According to r2SCAN, NbSnS4 [C2/m, monoclinic] (remark: doubtful: it includes the strain energy of another functional's geometry) has a formation energy of -0.76 eV/atom.
According to HSE06+D3(BJ), the (1 1 0) surface of Ca2AuN [Cmcm, orthorhombic] (10.3 Å thin film) has a calculated smallest direct gap of 0.408 eV.
According to PET-OMat-S (machine-learned potential), LaCoIrGe2 [I-4m2] has a shear modulus (Hill average) of 64.43 GPa, a Young's modulus (Hill average) of 162.7 GPa, an elastic constant C11 of 201.7 GPa, an elastic constant C12 of 75.93 GPa, an elastic constant C13 of 82.45 GPa and an elastic constant C33 of 151.9 GPa.
At the MACE-MPA-0 (machine-learned potential) level, Ti4CoAg [P4/mmm] shows a formation energy of -0.18 eV/atom.